Simulation summary

r²SCAN, with a whole hole gives Lu2Fe4GeSiC2 in Amm2 (element: C, hole: whole) an absorption cross-section at the first C K-edge peak with a full core hole of 1.921 Mb.